Computed values

[PBEsol] MgTlO6I (P312): elastic constant C44 = 38.39 GPa, Poisson's ratio (Hill average) = 0.323, longitudinal speed of sound in a polycrystal = 5.250 km/s, transverse speed of sound in a polycrystal = 2.682 km/s, elastic Debye temperature = 386.9 K
[SevenNet-l3i5 (machine-learned potential)] V3Cr4 (R3m): elastic constant C44 = 61.32 GPa, Poisson's ratio (Hill average) = 0.374, longitudinal speed of sound in a polycrystal = 6.839 km/s, transverse speed of sound in a polycrystal = 3.071 km/s, elastic Debye temperature = 447.5 K
[PET-OMat-S (machine-learned potential)] AuAg2In (I4/mmm): elastic constant C44 = 25.58 GPa, Poisson's ratio (Hill average) = 0.392
[PBEsol] Nb8Mn3Fe5 (Pm-3m): elastic constant C44 = 59.12 GPa, highest zone-centre vibration of the computed cell = 274.5 cm⁻¹, largest spin moment on one atom = 1.162 μB, energy of mixing from NbMn and NbFe in the Pm-3m structure = 10.17 meV/atom, Poisson's ratio (Hill average) = 0.362, longitudinal speed of sound in a polycrystal = 5.979 km/s